Calculated properties

With r2SCAN on r2SCAN+rVV10 geometries, we obtain for a surface Si atom (bonded to 3 Si, and to C of the adsorbate; 0.3 Å below the adsorbate-free surface's top heavy atom) beside intact adsorbed Pt(MeCp)Me3 on clean (100) surface of silicon with p(2×2) ordering of buckled dimers (coverage 0.85 per nm²) (remark: partly dissociated, with a bond stretched by over 18%; at best metastable, as a reacted form is lower) a ground-state Bader charge of Si of 0.66 e and a Bader charge on core-ionised Si, counting the hole's positive charge of -0.74 e.